Calculated properties

Rb₃ZnBr₆ (space group Cmc2₁, orthorhombic) / r2SCAN+rVV10 / field gradient Vzz (Zn) 0.74 ×10²¹ V/m² / field gradient's asymmetry (Zn) 0.13 / quadrupole coupling size (Zn) 2.18 MHz / highest NQR line (Zn) 0.653 MHz
CsPb(BF₄)₃ (space group Cm, monoclinic) / r2SCAN meta-GGA / field gradient Vzz (Cs) -4.24 ×10²¹ V/m² / field gradient's asymmetry (Cs) 0.47 / quadrupole coupling size (Cs) 0.351 MHz / highest NQR line (Cs) 0.074 MHz / field gradient Vzz (Pb) 3.97 ×10²¹ V/m² / field gradient's asymmetry (Pb) 0.72
RhCuGe₂ (space group Pmc2₁, orthorhombic) / r2SCAN meta-GGA / field gradient Vzz (Rh) 1.79 ×10²¹ V/m² / field gradient's asymmetry (Rh) 0.94 / field gradient Vzz (Cu) -1.75 ×10²¹ V/m² / field gradient's asymmetry (Cu) 0.20 / quadrupole coupling size (Cu) 9.33 MHz / highest NQR line (Cu) 4.70 MHz
Y₂MgIn (space group P4/mmm, tetragonal) / r2SCAN meta-GGA / field gradient Vzz (In) -6.57 ×10²¹ V/m² / field gradient's asymmetry (In) 0.00 / quadrupole coupling size (In) 123 MHz / highest NQR line (In) 20.4 MHz
Ca2Rh5Ga2Si (space group P4/mbm) / r2SCAN meta-GGA / field gradient Vzz (Ca) 3.97 ×10²¹ V/m² / field gradient's asymmetry (Ca) 0.85 / quadrupole coupling size (Ca) 3.92 MHz / highest NQR line (Ca) 0.774 MHz / field gradient Vzz (Ga) 1.58 ×10²¹ V/m² / field gradient's asymmetry (Ga) 0.66
ZnPt₃O₈ (space group R-3m, rhombohedral) / r2SCAN+rVV10 / field gradient Vzz (Zn) 3.72 ×10²¹ V/m² / field gradient's asymmetry (Zn) 0.00 / quadrupole coupling size (Zn) 11.0 MHz / highest NQR line (Zn) 3.29 MHz
Sc₄GaTe (space group Pnma, orthorhombic) / r2SCAN meta-GGA / field gradient Vzz (Ga) -4.88 ×10²¹ V/m² / field gradient's asymmetry (Ga) 0.91 / quadrupole coupling size (Ga) 20.2 MHz / highest NQR line (Ga) 11.4 MHz / field gradient Vzz (Te) 2.49 ×10²¹ V/m² / field gradient's asymmetry (Te) 0.85
Sr2Pt4SnGe3 (space group P-4m2) / r2SCAN meta-GGA / field gradient Vzz (Sr) 1.84 ×10²¹ V/m² / field gradient's asymmetry (Sr) 0.26 / quadrupole coupling size (Sr) 13.6 MHz / highest NQR line (Sr) 2.25 MHz / field gradient Vzz (Sn) -14.9 ×10²¹ V/m² / field gradient's asymmetry (Sn) 0.00
BaCaZn₂In₂ (space group P-3m1, trigonal) / r2SCAN meta-GGA / field gradient Vzz (Ba) -4.13 ×10²¹ V/m² / field gradient's asymmetry (Ba) 0.00 / quadrupole coupling size (Ba) 23.6 MHz / highest NQR line (Ba) 11.8 MHz / field gradient Vzz (Ca) 0.91 ×10²¹ V/m² / field gradient's asymmetry (Ca) 0.00
MnWO₃ (space group R-3, rhombohedral) / r2SCAN+U / field gradient Vzz (O) -3.73 ×10²¹ V/m² / field gradient's asymmetry (O) 0.13 / quadrupole coupling size (O) 2.31 MHz / highest NQR line (O) 0.691 MHz
Gd₂PCl₂ (space group P-3m1, trigonal) / r2SCAN+rVV10 / field gradient Vzz (Gd) 1.93 ×10²¹ V/m² / field gradient's asymmetry (Gd) 0.22 / quadrupole coupling size (Gd) 59.2 MHz / highest NQR line (Gd) 29.8 MHz / field gradient Vzz (P) 0.36 ×10²¹ V/m² / field gradient's asymmetry (P) 0.33
KNaP₃ (space group Fmmm, orthorhombic) / r2SCAN meta-GGA / field gradient Vzz (K) -1.24 ×10²¹ V/m² / field gradient's asymmetry (K) 0.54 / quadrupole coupling size (K) 1.81 MHz / highest NQR line (K) 0.946 MHz / field gradient Vzz (Na) 0.67 ×10²¹ V/m² / field gradient's asymmetry (Na) 0.07